gaseous ZnMe(OMe) | PBE0-D3(BJ) | permanent electric dipole moment 1.58 D | HOMO eigenvalue -7.15 eV | computed ε_LUMO − ε_HOMO 6.59 eV | zero-point vibrational energy 201.4 kJ/mol | standard molar entropy at 298 K 347 J/(mol K) | harmonic wavenumber of the most intense infrared absorption 1145 cm-1
gaseous SiH2(OSiH3), name: dihydrido(siloxo)silicon | ωB97M-V without VV10//ωB97X-D3(BJ) | net dipole moment 0.38 D